DFT results

According to revPBE, rock salt SmTe (Fm3̄m) (4f in valence) has a spin magnetic moment μ_S on the samarium atom of 5.81 μ_B.
At the DFT (LDA) level, α-Sm (remark: 4f moments left out) shows a spin magnetic moment μ_S on the samarium atom of 0.00 μ_B. Measurements on it find an ordered moment of 0.1 μB (rhombohedral, for Sm).